DFT results

According to rev-vdW-DF2, the reaction C2H4* → 2 CH2* on Si-terminated C54-TiSi2(111) (remark: not checked against measurements) has a ΔE_r (each adsorbed species calculated separately) of 0.24 eV.

According to transition-state theory on PBEsol with r²SCAN+rVV10's prefactor, an isolated Ir atom on Cl–Si(111) with one Cl bonded to every outermost Si atom (remark: the same calculation in r2SCAN+rVV10 missed its lab check on barriers; it lies within the top layers, so is no ordinary adatom; the saddle lies beneath the surface) has a surface-diffusion hop rate per path, lowest-barrier direction, 25 °C of 2.9e+08 s⁻¹, a surface-diffusion hop rate per path, lowest-barrier direction, 100 °C of 1.7e+09 s⁻¹, a surface-diffusion hop rate per path, lowest-barrier direction, 250 °C of 1.3e+10 s⁻¹ and a surface-diffusion hop rate per path, lowest-barrier direction, 400 °C of 4.2e+10 s⁻¹.

According to r²SCAN+rVV10, N on P's site in zinc-blende InP (F-43m) has a Bader charge of the N atom in charge state 0 of -1.44 e.

According to transition-state theory on r²SCAN+rVV10, butylamine adsorbed on methylated amorphous SiO2 (a model of SiOCH), with 2.8 Si-CH3 and 1.4 OH per nm² (1.45 nm² cell) (remark: not checked against measurements; one patch of a glass that a learned potential made; the slab may have a lower form) has an Arrhenius parameter E_a of molecular desorption at 250 °C of 0.95 eV, a base-10 logarithm of the Arrhenius A factor for non-dissociative desorption in s⁻¹ at 250 °C of 17.9, a log10 of the rate constant for non-dissociative desorption in s⁻¹ at 150 °C of 6.6, a log10 of the rate constant for non-dissociative desorption in s⁻¹ at 250 °C of 8.8, a log10 of the rate constant for non-dissociative desorption in s⁻¹ at 350 °C of 10.3 and a log10 of the rate constant for non-dissociative desorption in s⁻¹ at 450 °C of 11.3.

At the B2GP-PLYP-D3(BJ)//ωB97X-D3(BJ) level, the electron-attachment-induced cleavage of vapor-phase C₂H₆ into neutral C₂H₅ and the atomic hydrogen anion (parent molecule: ethane) (remark: not checked against measurements) shows an E_th (thermochemical, 0 K) of 3.68 eV.

According to transition-state theory on rev-vdW-DF2//r²SCAN+rVV10 (no better than guessing on published processes), the initial uptake of (cyclopentadienyl)trimethoxohafnium after the inhibitor (dimethylamino)trimethylsilane (100 Pa; a full layer wherever it stays) on pair of bare W(110) and, as its reference, amorphous SiO₂ with 4.1 OH/nm² (precursor partial pressure 10 Pa) (remark: this method missed its lab check on sticking probabilities; first steps on ideal surfaces, not a film's selectivity; one patch of a glass that a learned potential made; the slab has a lower form; this approach missed its lab check on selectivity; uptake on SiO2 is rough; uptake on W(110) is rough) has a log10 uptake rate on W(110) minus log10 uptake rate on SiO₂ at 150 °C of 7.0 and a log10 uptake rate on W(110) minus log10 uptake rate on SiO₂ at 250 °C of 5.6.

At the PBEsol + Kubo-Greenwood level, the amorphous phase of W₆₅P₃₅ (simulated melt quench, clamped nuclei) (remark: the same calculation in r2SCAN missed its lab check on glasses; a learned potential made the glass) shows a residual dc resistivity of 168 uOhm cm.

At the B2GP-PLYP-D3(BJ)//ωB97X-D3(BJ) level, gaseous LuI (name: lutetium monoiodide) (remark: not checked against measurements) shows an IE_v of 6.86 eV and an adiabatic IE of 6.89 eV.

According to transition-state theory on HSE06//r²SCAN+rVV10 with r²SCAN+rVV10's prefactor, a single Ta adatom on clean AlN(10-10) (remark: the same calculation in r2SCAN+rVV10 missed its lab check on barriers; assumes that the spin changes freely along the path) has a jump rate per path in the next-easiest direction after the easiest at 25 °C of 1.6e-38 s⁻¹, a jump rate per path in the next-easiest direction after the easiest at 100 °C of 2.9e-28 s⁻¹, a jump rate per path in the next-easiest direction after the easiest at 250 °C of 1.3e-16 s⁻¹ and a jump rate per path in the next-easiest direction after the easiest at 400 °C of 4e-10 s⁻¹.

According to PBEsol, the (120) twin boundary in m-ZrO₂ (remark: not checked against measurements) has a work of separation per unit area of 1.98 J/m².

At the r2SCAN level, a Zn atom (bonded to 4 O at 1.87 to 2.10 Å) in amorphous oxide with a metal composition of In:Ga:Zn = 1:3:2 (non-defective cell, melt-quench realization 4) (remark: such values missed their lab check; a learned potential made the glass) shows a ⁶⁷Zn quadrupole coupling constant (C_Q) of 24.4 MHz and a quadrupolar asymmetry parameter η_Q of 0.69.

At the r²SCAN+rVV10 level, the reaction Al-O + HBr → Al-Br + H-O of one molecule with one Al-O bond in amorphous Al2O3 (at one 1.74 Å bond picked as typical, with the attacked Al bonded to 4 O, and the leaving O to 3 Al at angles of 114° and 116° to the bond) (remark: a learned potential made the glass; other bonds change too; the highest of 2 saddles; the attacked bond doesn't fully break; a higher saddle may lie on the way; the search may have missed a lower form) shows a ZPE(TS) − ZPE(free gas) − ZPE(empty glass) of 0.01 eV.

At the CCSD(T)//ωB97X-D3(BJ) level, dissociative electron ionisation of an isolated HfClBr molecule giving neutral HfCl, Br⁺ and 2 outgoing electrons (remark: not checked against measurements; includes a large, rough spin-orbit shift) shows an E_th (thermochemical, 0 K) of 16.14 eV.

According to ωB97M-V//ωB97X-D3(BJ), the gas-phase ion-pair formation e⁻ + GeMe3F → GeMe2F⁺ + CH3⁻ + e⁻ (remark: not checked against measurements) has an E_th (thermochemical, 0 K) of 10.40 eV.

According to r²SCAN+rVV10, interstitial C in In3AlAs4 (P-43m) (an ordered alloy) has a Bader charge of the C atom in charge state +2 of -1.38 e, a Bader charge of the C atom in charge state +1 of -1.45 e and a Bader charge of the C atom in charge state 0 of -1.45 e.

According to HSE06, a vacancy of Ga next to interstitial H in CuAu-I ordered InGaAs2 (P-4m2) (an ordered alloy, in its lowest form at each charge) (remark: not checked against measurements) has a lowest diagonal component of the elastic dipole tensor in its principal axes, for charge state -1 and a Fermi level at the valence band edge (positive if it swells the crystal) of -3.6 eV, an elastic dipole tensor, middle principal component, q = -1, E_F at VBM, positive if the defect expands the lattice of -0.5 eV and a largest principal value of the elastic dipole tensor in charge state -1 with the Fermi level at the VBM (positive for lattice expansion) of -0.1 eV.

According to r²SCAN+rVV10, bulk diffusion of O in Rh (remark: the same calculation in r2SCAN missed its lab check) has an energy of O in the substitutional position above its ground-state configuration there of 0.31 eV and an energy penalty for interstitial occupancy by O relative to its most stable state there of 0.00 eV.

According to r²SCAN + Landauer transport, the fcc Rh(111) / 1 atomic plane of rock-salt TiN(001) / fcc Rh(111) junction (stack listed bottom to top, 16:11:16 surface unit cells, maximum strain 1.6%, twist between close-packed rows of successive crystals 4° then 4°, leads twinned) (remark: this method missed its lab check on sharp joins of pure metals; an idealized interface; it has moments that may be an artifact) has a resistance-area product of 0.859 fΩ m², a R̄ of 65.7 % and a Landauer conductance divided by cross-sectional area of 0.7642 ×10¹⁵ S/m².

According to r2SCAN, the Σ17(410)[001] STGB in fcc Ag has a closest Ag-Ag approach of 2.67 angstrom.

At the HSE06 on r²SCAN geometries level, an O atom (bonded to 1 In and 3 Ga; to 1 In and 2 Ga without the defect; 2.83 Å from the defect) at interstitial H (charge -1; as a hydroxyl; nearest metals Ga at 2.5 Å, In at 2.7 Å, In at 2.9 Å, In at 2.9 Å and Zn at 3.0 Å) in InGaZnO₄ in the amorphous phase (remark: such values missed their lab check; a learned potential made the glass; it may ionize in a larger cell; metals trap two of the electrons, and in HSE06 such forms are almost never as stable as charge +1; includes a lasting rearrangement of the glass) shows a NQCC C_Q for ¹⁷O of -3.20 MHz.

According to r²SCAN+rVV10, the reaction Al(HCOO)2* + F* → Al vacancy + AlF(HCOO)2(g) at a top Al atom (originally bonded to 5 F) on glassy AlF₃ (lateral cell area of 1.39 nm²) (remark: not checked against measurements; a state may be metastable; one site of one small amorphous model) has an E_des(etch product) of 4.22 eV.

According to r²SCAN+rVV10 on r²SCAN geometries, an extra Al atom in amorphous SiO2 with one OH group to six Si (charge +1, mean over cells) (remark: not checked against measurements; the glass is a bond-switching model; a lower path may be missing) has an overall barrier to travel 10 Å from the most stable position of 4.00 eV.

At the a collision-limit estimate on r²SCAN-D4//PBE0-D3(BJ) level, the gas-phase reaction Pt(C5Me5)Me3 → Pt(C5Me5)Me2 + Me (remark: not checked against measurements) shows a maximum possible log10 k∞ at 200 °C, k∞ in s⁻¹ of -2.8, a maximum possible log10 k∞ at 300 °C, k∞ in s⁻¹ of 0.9 and a maximum possible log10 k∞ at 400 °C, k∞ in s⁻¹ of 3.6.

At the LAK + defect scattering theory level, Mg on Ti's site in Al3Ti (I4/mmm) (D022 structure) (remark: not checked against measurements) shows a direction-averaged residual resistivity per atomic percent in the dilute limit of 36.3 μΩ cm per at.%.

At the r2SCAN level, substitutional In on the Zn site at the (11-20) prismatic stacking fault in ZnO (No. 186) (shift vector 1/2[1-101], supercell charge +1) shows an indium Bader net charge at the nearest site to the fault plane of 1.83 e, a d_NN(In), site closest to fault plane of 2.029 angstrom, a Bader charge of In far from the fault of 1.84 e and a nearest-neighbor distance of In far from the fault of 2.056 angstrom.

At the optB88-vdW//rev-vdW-DF2 level, the SiC/Mo(110) adsorption system (remark: the same calculation in rev-vdW-DF2 missed its lab check) shows an energy of formation from CH₄(g), SiH₄(g) and H₂(g) of 0.19 eV.

According to r²SCAN+rVV10, the reaction P-O + HCl → P-Cl + H-O of one molecule with one P-O bond in amorphous phosphosilicate with a 1:8 phosphorus-to-silicon atom ratio (represented by Si₃₂P₄O₇₄) (lowest-lying among such bonds considered) (remark: this method missed its lab check on reaction energies; the glass is a bond-switching model) has a reaction energy ΔE referenced to the isolated molecule and the bare glass, negative if favorable of -0.23 eV.

At the r²SCAN+rVV10 level, the polar Pca2₁ phase of HfO₂ with 6.25 cat.% Nd and compensating vacancies on 1.56% of O sites (0 GPa, Hf₃₀Nd₂O₆₃ quasirandom supercell, single configuration, single domain, 1-axis on the long axis, 3-axis on the polarization vector as defined from cubic fluorite) (remark: not checked against measurements) shows a piezoelectric strain coefficient d33 of -2.5 pm/V, a piezoelectric strain coefficient d31 of -2.5 pm/V, a piezoelectric strain coefficient d32 of -2.2 pm/V, a piezoelectric strain coefficient d15 of -2.9 pm/V, a piezoelectric strain coefficient d24 of 6.5 pm/V and a d33,f (clamped film, along c) of -4.00 pm/V.

At the transition-state theory on rev-vdW-DF2//r²SCAN+rVV10 level, the reaction N-H* + Ru(EtCp)(dmpd) → N-Ru(EtCp)* + Hdmpd (Ru(EtCp)(dmpd) = (2,4-dimethylpentadienyl)(ethylcyclopentadienyl)ruthenium) at a full inhibitor layer of acetylacetone (enol) (bound by Hacac + NH2* → C5H7O2* + NH3; 3.4 per nm²), less one molecule per cell, on amorphous Si₃N₄ film surface with NH₂ and NH site densities of 4.3 and 4.3 nm⁻², respectively (1.16 nm² surface unit cell, gas-phase pressure of 10 Pa) (remark: not checked against measurements; a higher saddle may lie on the way; crowded by its periodic images; from a constrained structure, not a true saddle; its edge-sharing tetrahedra may be unusually reactive; one patch of a glass that a learned potential made; the constraint may raise the top; the slab has a lower form; with estimated vibrations) shows an Arrhenius activation energy referenced to the adsorbed state at 250 °C of 2.94 eV and a decadic logarithm of the rate coefficient in s⁻¹ for reaction out of the adsorbed state at 250 °C of -14.0.

According to rev-vdW-DF2, PCl3 adsorbed on bare Cu(111) (coverage 1.14 per nm², reacted: split into P (on Cu) and 3 × Cl (on Cu), 3 P-Cl bonds opened) (remark: the same calculation in r2SCAN+rVV10 missed its lab check; other products may be lower) has a reactive adsorption energy E_ads vs. gas-phase adsorbate (more negative = stronger binding) of -3.35 eV.

According to r²SCAN on r²SCAN+rVV10 geometries, the reaction Si-O + H2O → Si-OH + H-O of one molecule with one Si-O bond in Si₂N₂O glass (on average for 3 bonds taken as representative) (remark: barely checked against measurements; a learned potential made the glass; probably about 0.2 eV too low, to judge by coupled cluster on molecules; at some sites the attacked bond doesn't fully break; at some sites it includes the molecule's move from another atom, where it may react more easily) has an activation barrier ΔE‡ referenced to the molecule's most stable precursor state at the bond of 2.41 eV.

According to PBEsol, Nb vacancy in NbSi2 (P6222) (remark: the same calculation in r2SCAN missed its lab check on diffusion in compounds) has an effective defect formation energy in the stoichiometric compound at 300 °C of 2.50 eV.